1. TiWAl2Sn2 [Cc]: revTPSS (remark: doubtful: it includes the strain energy of another functional's geometry) ΔE_f 0.0 eV/atom
2. MoTe8Zr [P422]: PET-OMAD-S (machine-learned potential) ΔE_f -0.4 eV/atom